Relaxed structures from a DFT study of the reaction CH3CH(CH3)OH* → CH3C(CH3)OH* + H* on Ru(0001) precovered with 1.3 cod per nm²

They can include metastable forms and reference structures, such as a clean host or a free molecule. Learned potentials proposed many of the starting structures, and made any amorphous part.

A slab (C16H24Ru100), relaxed in rev-vdW-DF2 with the first 50 atoms held:
140
Lattice="13.5531 0 0 -6.7765 11.7373 0 0 0 25" pbc="T T F"
Ru 0 1.565 6
Ru 2.711 1.565 6
Ru 5.421 1.565 6
Ru 8.132 1.565 6
Ru 10.842 1.565 6
Ru -1.355 3.912 6
Ru 1.355 3.912 6
Ru 4.066 3.912 6
Ru 6.777 3.912 6
Ru 9.487 3.912 6
Ru -2.711 6.26 6
Ru 0 6.26 6
Ru 2.711 6.26 6
Ru 5.421 6.26 6
Ru 8.132 6.26 6
Ru -4.066 8.607 6
Ru -1.355 8.607 6
Ru 1.355 8.607 6
Ru 4.066 8.607 6
Ru 6.776 8.607 6
Ru -5.421 10.955 6
Ru -2.711 10.955 6
Ru 0 10.955 6
Ru 2.711 10.955 6
Ru 5.421 10.955 6
Ru 1.355 0.782 8.138
Ru 4.066 0.782 8.138
Ru 6.777 0.782 8.138
Ru 9.487 0.782 8.138
Ru 12.198 0.782 8.138
Ru 0 3.13 8.138
Ru 2.711 3.13 8.138
Ru 5.421 3.13 8.138
Ru 8.132 3.13 8.138
Ru 10.843 3.13 8.138
Ru -1.355 5.477 8.138
Ru 1.355 5.477 8.138
Ru 4.066 5.477 8.138
Ru 6.777 5.477 8.138
Ru 9.487 5.477 8.138
Ru -2.711 7.825 8.138
Ru 0 7.825 8.138
Ru 2.711 7.825 8.138
Ru 5.421 7.825 8.138
Ru 8.132 7.825 8.138
Ru -4.066 10.172 8.138
Ru -1.355 10.172 8.138
Ru 1.355 10.172 8.138
Ru 4.066 10.172 8.138
Ru 6.777 10.172 8.138
Ru 5.417 1.55 10.27
Ru -0.005 1.563 10.27
Ru 2.707 1.57 10.276
Ru 8.144 1.576 10.262
Ru 10.848 1.564 10.275
Ru -1.355 3.915 10.267
Ru 1.369 3.917 10.283
Ru 4.072 3.936 10.262
Ru 6.778 3.914 10.261
Ru 9.479 3.915 10.277
Ru -2.708 6.246 10.271
Ru 2.728 6.249 10.262
Ru 5.405 6.246 10.27
Ru 0.002 6.257 10.279
Ru 8.139 6.263 10.264
Ru -4.066 8.614 10.271
Ru -1.352 8.625 10.269
Ru 1.346 8.62 10.267
Ru 4.076 8.603 10.261
Ru 6.774 8.602 10.27
Ru -2.692 10.946 10.272
Ru -0.011 10.947 10.272
Ru -5.421 10.96 10.27
Ru 2.707 10.958 10.261
Ru 5.423 10.961 10.265
Ru 1.34 0.799 12.333
Ru 6.803 0.799 12.347
Ru 9.516 0.791 12.329
Ru 12.201 0.777 12.334
Ru -0.003 3.12 12.329
Ru 2.667 3.079 12.323
Ru 5.431 3.121 12.336
Ru 8.164 3.112 12.32
Ru 10.84 3.141 12.339
Ru -1.351 5.428 12.328
Ru 9.486 5.482 12.329
Ru 8.121 7.831 12.32
Ru 2.75 7.862 12.34
Ru 5.45 7.889 12.325
Ru -4.141 10.172 12.327
Ru 1.431 10.162 12.321
Ru 4.067 10.2 12.318
Ru 6.783 10.158 12.331
Ru 4.025 0.754 12.36
Ru 1.341 5.443 12.37
Ru 6.807 5.495 12.373
Ru -2.758 7.824 12.357
Ru 0.008 7.844 12.358
Ru 4.068 5.463 12.821
Ru -1.345 10.167 12.819
H 4.352 0.854 14.242
H 6.644 0.901 14.201
H 5.628 3.209 14.186
H 6.742 5.179 14.249
H 1.395 5.783 14.239
H -2.571 7.626 14.18
H -0.294 7.679 14.209
H 2.505 7.8 14.171
C 4.878 4.101 14.331
C 3.248 6.894 14.314
C -2.167 8.733 14.314
C -0.544 11.548 14.332
C 5.605 5.355 14.4
C 2.534 5.636 14.402
C -0.72 8.753 14.385
C -1.994 11.536 14.412
H 3.375 2.727 14.95
H 4.72 8.296 14.936
H 1.402 10.937 14.935
H -4.108 9.315 14.952
C 3.836 3.651 15.343
C 4.29 7.353 15.322
C -3.074 9.403 15.332
C 0.372 10.86 15.331
C 2.727 4.684 15.58
C 5.42 6.339 15.551
C 0.023 9.384 15.562
C -2.746 10.884 15.569
H 6.365 6.883 15.702
H 0.95 8.818 15.748
H -3.684 11.437 15.734
H 1.779 4.157 15.768
H 4.33 3.375 16.296
H 3.796 7.612 16.28
H -3.047 8.836 16.284
H 0.37 11.419 16.288
H 2.937 5.285 16.482
H 5.242 5.758 16.474
H -0.597 9.263 16.467
H -2.143 11.01 16.486
